Simulation summary

Fe7Sb10O18Br8 (P-1) | r2SCAN+U+rVV10 | bulk modulus 32 GPa
Cu5In3 (Pm) | r²SCAN | bulk modulus 84 GPa